DFT results

As2Cr3O8 (P-1)
functional: MACE-MPA-0 (machine-learned potential)
remark: not the ground state; without LO-TO splitting
highest-frequency Γ mode without LO–TO splitting: 841 cm⁻¹